Simulation summary

- SnCr2Te4 in I41/amd, neutral Sn vacancy, 28-atom cell, from the pure elements: AM05 (remark: doubtful: it includes the strain energy of another functional's geometry) formation energy 0.23 eV
- CrPt5P (chromium platinum phosphide) in P4/mmm, neutral Pt vacancy (11-fold site), 28-atom cell, chemical potentials of the pure elements: r²SCAN formation energy 1.13 eV
- YNi4As2 (yttrium nickel arsenide) in P4_2/mnm, neutral antisite Ni on the As sublattice, 28-atom cell, chemical potentials of the pure elements: PBEsol formation energy 2.05 eV
- InGeGaTe3 in P3m1, neutral Te vacancy (next to 3 Ga and 3 In), 24-atom cell, chemical potentials of the pure elements: HSE06 (remark: doubtful: it includes the strain energy of another functional's geometry) formation energy 1.30 eV
- Pd-Ag-Cu compound Pd3AgCu2 in P-3m1, neutral antisite Pd on the Ag sublattice, 54-atom cell, chemical potentials of the pure elements: r²SCAN+SOC (remark: doubtful: it includes the strain energy of another functional's geometry) formation energy -0.09 eV
- antiperovskite Rb3AuO in Pm-3m, neutral H interstitial, 40-atom cell, from the pure elements: PBEsol (remark: doubtful) formation energy 0.68 eV
- Ti3AgS6 (titanium silver sulfide) in P-31c, neutral antisite Ag on the Ti sublattice (site 1 of 2), 40-atom cell, chemical potentials of the pure elements: LDA (remark: doubtful: it includes the strain energy of another functional's geometry) formation energy 5.31 eV
- MgVRu2 in P4/mmm, neutral Mg-on-V antisite, 32-atom cell, from the pure elements: PBEsol formation energy 2.04 eV